Simulation summary

* Pt6Si5 (P21/m): rev-vdW-DF2 ω_max (no LO–TO splitting) 456 cm-1, zero-point vibrational energy 0.036 eV per atom, phonon entropy at 298 K per mole of formula units 361.8 J/(mol K)
* W5Si3-type pentavanadium trisilicide: rev-vdW-DF2 ω_max (no LO–TO splitting) 540 cm-1, zero-point vibrational energy 0.051 eV per atom, phonon entropy at 298 K per mole of formula units 172.6 J/(mol K)
* C-type scandium(III) oxide: rev-vdW-DF2 ω_max (no LO–TO splitting) 651 cm-1, zero-point vibrational energy 0.068 eV per atom, phonon entropy at 298 K per mole of formula units 83.6 J/(mol K)
* beta-molybdenum diboride: rev-vdW-DF2 ω_max (no LO–TO splitting) 920 cm-1, zero-point vibrational energy 0.090 eV per atom, phonon entropy at 298 K per mole of formula units 37.5 J/(mol K)